Calculated properties

MgCd2ZnO4 (space group C2/m) by DFT (PBEsol) → average electron effective mass 0.17 mₑ